Computed values

reaction Zr(CH3O)(MeCp)(CH3)* → Zr(CH3O)(MeCp)* + CH3* on Si-terminated ZrSi2(021) (axes c < a < b) by optB88-vdW//rev-vdW-DF2 (remark: this method puts whole depositions too far uphill) -> reaction energy E_rxn, non-interacting separate adsorbates -1.00 eV
Si(100)-(2×1), with one H on each dimer atom, etch step (*Si)2(*SiH)SiH → the surface without it + SiH2(g) (SiH2 leaving, with its neighbour's H), 1.18 nm² cell by HSE06-D3(BJ)//r²SCAN+rVV10 (remark: r2SCAN+rVV10 missed its lab check on desorption; for the first to leave a perfect terrace) -> reaction energy to separated products 6.88 eV
breakdown of CCHCH2CCCHCHC* into CCH2CHC* and CCHCHC* on an Rh(211) surface carrying a preadsorbed O layer of 5.6 atoms per nm², 1.07 nm² surface supercell by rev-vdW-DF2 (remark: not checked against measurements; the surface itself rearranges; the layer rearranges into a higher form than its reference, and a lower one may exist; the search may have missed a lower arrangement of the layer) -> reaction energy E_rxn, non-interacting separate adsorbates -0.08 eV
step in which adsorbed CHC(O)CCHO and adsorbed O react to give adsorbed CC(O)CCHO and adsorbed OH on Ir(100) by RPBE//rev-vdW-DF2 (remark: not checked against measurements) -> reaction energy E_rxn, non-interacting separate adsorbates 0.27 eV
the reaction Hf(NH3)I3* → Hf(NH2)I3* + H* on Hf/N-terminated HfN(100) by rev-vdW-DF2 (remark: this method puts whole depositions too far uphill) -> reaction energy E_rxn, non-interacting separate adsorbates -1.72 eV
hydroxylated C-type (bixbyite) In2O3(111) with 3.4 bridging OH per nm², reaction O-H* + ZrCl4 → O-ZrCl3* + HCl (first ligand exchange), 1.78 nm² surface cell by RPBE//r²SCAN+rVV10 (remark: not checked against measurements) -> overall reaction energy ΔE (isolated reactants → isolated products) 0.95 eV, final-state energy with the by-product desorbed, referenced to the isolated reactants (best site found) -0.19 eV
amorphous GeSe, reaction Ge-Se + H2 → Ge-H + H-Se of one molecule with one Ge-Se bond, mean over 3 typical bonds by PBE0-D3(BJ) on r²SCAN+rVV10 geometries (remark: the same calculation in r2SCAN+rVV10 missed its lab check on reaction energies; a learned potential made the glass; many such bonds gave no path; at some sites the attacked bond doesn't fully break; at some sites it includes a lasting rearrangement of the glass) -> Δ_rE relative to the infinitely separated molecule and glass, negative if exoergic 1.15 eV
CH3NH(ads) → CH3(ads) + NH(ads) on Mo/Si-terminated t-MoSi2(110) by rev-vdW-DF2 (remark: not checked against measurements) -> reaction energy E_rxn, non-interacting separate adsorbates -0.54 eV
4H-SiC(0001), with one H on each top Si atom, etch step (*C)3Si• + ClF3(g) → (*C)3SiF + ClF2(g) (the dangling bond taking F from ClF3), 0.98 nm² cell by RPBE//r²SCAN+rVV10 (remark: not checked against measurements; a structure isn't fully relaxed; on the hexagonally stacked one of this polytype's two terraces) -> overall reaction energy (isolated reactants to isolated products) -4.23 eV
α-cristobalite SiO2(101) with single silanols (one OH per surface Si) at 4.9 per nm², reaction O-SiH2(NHtBu)* + OH → O-SiH2(OH)* + NHtBu (ligand's substitution by a radical; following O-H* + SiH2(NHtBu)2 → O-SiH2(NHtBu)* + tBuNH2; the grafted Si is bonded to one O of the surface), surface cell area 1.63 nm² by r²SCAN+rVV10 (remark: not checked against measurements) -> reaction energy ΔE, separated reactants → separated products -0.73 eV, best-site reaction energy including product desorption, from separated reactants to separated products (best of the sites found) -1.15 eV, E_rxn with the gaseous product still adsorbed, relative to the separated reactants -1.63 eV, energy of desorption of the gaseous product 0.91 eV
non-crystalline SiC hydrogenated to 42 at.% H (cell formula Si40C44H60), reaction Si-C + H2S → Si-SH + H-C of one molecule with one Si-C bond, attack at Si in 4-fold C coordination, breaking a typical 1.9 Å bond to C, which has 2 H and 2 Si nearest neighbors and bond angles of 106°, 108° and 109° with that bond by rev-vdW-DF2 on r²SCAN+rVV10 geometries (remark: the same calculation in r2SCAN+rVV10 missed its lab check on reaction energies; the glass is a bond-switching model) -> Δ_rE relative to the infinitely separated molecule and glass, negative if exoergic 2.24 eV
the reaction Al(CH3CH(CH2)CH3)2(dmap)* → Al(CH3CH(CH2)CH3)(dmap)* + CH3CH(CH2)CH3* on Al-terminated NiAl(100), dmap: 1-dimethylamino-2-propoxide by optB88-vdW//rev-vdW-DF2 (remark: this method puts whole depositions too far uphill) -> reaction energy E_rxn, non-interacting separate adsorbates -0.52 eV
amorphous phase of WO3, reaction W-O + NH3 → W-NH2 + H-O of one molecule with one W-O bond, mean value for 3 representative bonds by PBE0-D3(BJ) on r²SCAN+rVV10 geometries (remark: the same calculation in r2SCAN+rVV10 missed its lab check on reaction energies; a learned potential made the glass; its cells are open ones, with large voids; the search is unsure in glasses with a metal; at some sites the attacked bond doesn't fully break) -> Δ_rE relative to the infinitely separated molecule and glass, negative if exoergic 0.01 eV
bare GaAs(110) slab, etch step (*As)2(*AsCl)GaCl → the surface without it + GaCl(g) (GaCl leaving; once the site has reacted with 1 Cl2), 1.35 nm² supercell by RPBE//r²SCAN+rVV10 (remark: not checked against measurements; it's only for a move to another site) -> reaction energy to the adsorbed products, before desorption 0.91 eV
SiH2Cl2* → SiH2Cl* + Cl* on the Si-terminated NbSi2(10-12) surface with 7.8 CH3/nm² preadsorbed, 1.53 nm² surface supercell by optB88-vdW//rev-vdW-DF2 (remark: not checked against measurements; the surface itself rearranges; it may split as it lands; the layer rearranges into a higher form than its reference, and a lower one may exist; may include a further rebuilding of the surface) -> reaction energy E_rxn, non-interacting separate adsorbates -0.10 eV
RuAl(110) with 9.0 F per nm² on the terrace, etch step *RuF4 + *F → RuF5(g) (the Ru is an adatom, and takes F from the terrace), surface unit cell of 1.00 nm² by RPBE//r²SCAN+rVV10 (remark: not checked against measurements; its electronic state is in doubt; r2SCAN+rVV10's magnetism here may be an artefact; the initial surface has a lower form) -> reaction energy to the adsorbed product in its most stable configuration found 0.01 eV
amorphous SiOCN with 11% H (modelled as Si40O40N18C10H14), reaction Si-O + H2S → Si-SH + H-O of one molecule with one Si-O bond, at one 1.63 Å bond picked for a low transition state, with the attacked Si bonded to 4 O, and the leaving O to 2 Si at an angle of 144° to the bond by rev-vdW-DF2 on r²SCAN+rVV10 geometries (remark: the same calculation in r2SCAN+rVV10 missed its lab check on reaction energies; the glass is a bond-switching model) -> Δ_rE relative to the infinitely separated molecule and glass, negative if exoergic 0.11 eV
PbF2 (β polymorph), (111) surface, ligand transfer F* + SiCl2(CH3)2 → Cl* + SiFCl(CH3)2, which hands Cl to a top Pb atom (originally bonded to 7 F), surface unit cell of 1.35 nm² by RPBE//r²SCAN+rVV10 (remark: not checked against measurements; may include a rearrangement of the surface) -> reaction energy from the strongest-bound state located to the separated products 0.04 eV
reaction Ti(CH3CH(CH3)O)* → Ti(CH3CH(CH2)O)* + H* on Si/Ti-terminated C54-TiSi2(131) (axes a < b < c) by RPBE//rev-vdW-DF2 (remark: this method puts whole depositions too far uphill) -> reaction energy E_rxn, non-interacting separate adsorbates 0.39 eV
decomposition of surface-bound CH3CH2I to surface-bound C2H5 and I on Ru(0001) with 5.9 coadsorbed CH3 per nm², 1.02 nm² surface supercell by rev-vdW-DF2 (remark: not checked against measurements) -> reaction energy E_rxn, non-interacting separate adsorbates -1.57 eV
CH3CH(CH2)NCHCH* dissociation to CH3CH(CH)NCHCH* and H* on NiSi(010) with mixed Ni/Si termination (indexed with b < a < c) by rev-vdW-DF2 (remark: not checked against measurements) -> reaction energy E_rxn, non-interacting separate adsorbates 0.51 eV
decomposition of surface-bound CH3CH2OH to surface-bound CH3CHOH and H on Mo(110) with 4.5 coadsorbed N(CH3)2 per nm², 1.12 nm² surface supercell by rev-vdW-DF2 (remark: not checked against measurements; the layer rearranges into a higher form than its reference, and a lower one may exist) -> reaction energy E_rxn, non-interacting separate adsorbates -0.22 eV
amorphous LaAlO3, reaction Al-O + NH3 → Al-NH2 + H-O of one molecule with one Al-O bond, at one 1.76 Å bond picked as typical, with the attacked Al bonded to 4 O, and the leaving O to 2 Al and 1 La at angles of 120° and 134° to the bond by r²SCAN on r²SCAN+rVV10 geometries (remark: the same calculation in r2SCAN+rVV10 missed its lab check on reaction energies; a learned potential made the glass; other bonds change too; the search is unsure in glasses with a metal; the attacked bond doesn't fully break) -> Δ_rE relative to the infinitely separated molecule and glass, negative if exoergic 1.55 eV
step in which adsorbed CHC(O)CHC(O)O and adsorbed O react to give adsorbed CC(O)CHC(O)O and adsorbed OH on Pt(111) by r²SCAN+rVV10//rev-vdW-DF2 (remark: not checked against measurements) -> reaction energy E_rxn, non-interacting separate adsorbates 0.08 eV
Ge-terminated Si(001)-2×1, otherwise clean, reaction C3H7* → H* + C3H6(g) (β-hydride elimination; the group's β H atom goes to a surface Ge atom that is two bonds from its site) at the two atoms of one dimer (Ge-C3H7 and Ge-H), 2.36 nm² surface cell by HSE06-D3(BJ)//r²SCAN+rVV10 (remark: not checked against measurements; a state with two lone dangling bonds may have a lower, spin-polarized form) -> reaction energy to the separated products 2.02 eV, reaction energy to the adsorbed products, before desorption 1.19 eV, volatile by-product desorption energy 0.83 eV
a-C:H with 36 at.% H (modeled as C96H54), reaction C=C + HCl → C(Cl)-CH of one molecule with one C=C bond, typical site: r(C=C) = 1.36 Å, attacked C bonded to 3 C, other C bonded to 3 C at 117° and 117° from the double bond by rev-vdW-DF2 on r²SCAN+rVV10 geometries (remark: the same calculation in r2SCAN+rVV10 missed its lab check on reaction energies; the glass is a bond-switching model) -> Δ_rE relative to the infinitely separated molecule and glass, negative if exoergic 1.21 eV
the reaction SiCl3CH3* → CH3* + SiCl3* on Co(0001) by RPBE//rev-vdW-DF2 (remark: not checked against measurements) -> reaction energy E_rxn, non-interacting separate adsorbates -0.04 eV
clean Ge(001)-(2×1), reaction GeH3C4H9(g) → GeH2C4H9* + H* (dissociative adsorption) at neighbouring atoms of two dimers in one row (bare Ge and bare Ge), surface cell area 2.56 nm² by rev-vdW-DF2//r²SCAN+rVV10 (remark: not checked against measurements; a state with two lone dangling bonds may have a lower, spin-polarized form) -> energy of the product relative to the separated reactants -1.38 eV
the reaction CH3CH2CH2CH* → CH3CH2CH2C* + H* on Al/Cu-terminated θ-CuAl2(101) by RPBE//rev-vdW-DF2 (remark: not checked against measurements) -> reaction energy E_rxn, non-interacting separate adsorbates 0.46 eV
dissociation of adsorbed SiH2I2 into adsorbed SiH2I and I on the Cl-covered, Si-terminated NiSi2(111) surface (8.7 Cl nm⁻²), 1.15 nm² surface supercell by RPBE//rev-vdW-DF2 (remark: not checked against measurements; the surface itself rearranges; the layer rearranges into a higher form than its reference, and a lower one may exist; an adsorbed state may be short-lived) -> reaction energy E_rxn, non-interacting separate adsorbates 2.97 eV
amorphous HfSiO4, reaction Hf-O + HBr → Hf-Br + H-O of one molecule with one Hf-O bond, lowest found in a search over such bonds by r²SCAN on r²SCAN+rVV10 geometries (remark: the same calculation in r2SCAN+rVV10 missed its lab check on reaction energies; a learned potential made the glass; the search is unsure in glasses with a metal; the attacked bond doesn't fully break) -> Δ_rE relative to the infinitely separated molecule and glass, negative if exoergic -0.98 eV
clean (110) surface of GaP, etch step (*P)2(*PH)GaBr → the surface without it + GaBr(g) (GaBr leaving; once the site has reacted with 1 HBr), surface unit cell of 1.25 nm² by r²SCAN+rVV10 (remark: not checked against measurements; it's only for a move to another site) -> reaction energy to the adsorbed products, before desorption 2.01 eV